Simulation summary

Q: What does RPBE at r2SCAN's lattice give for a complex of N at the O position and S at the O position in β-Ga2O3 (C2/m, no. 12) (charge state +3, 3-fold coordinated O site, C1 symmetry)?
A: The defect bond length d_N-S from a single-k-point calculation in the 80-site supercell is 1.633 Å.